Simulation summary

Within DFT-r2SCAN, an extra B atom in amorphous Ta2N (in one cell, at the highest saddle of the easiest endless path, with nearby atoms N 2.13, Ta 2.15, Ta 2.19, Ta 2.26, Ta 2.31, Ta 2.63 Å away) (remark: a learned potential made the glass) is found to have an imaginary vibrational frequency of B in the fixed host (lowest of three modes) of 234 cm⁻¹, a B vibrational frequency (host atoms fixed, middle of three modes) of 598 cm⁻¹ and a B vibrational frequency (frozen host, highest of three modes) of 739 cm⁻¹.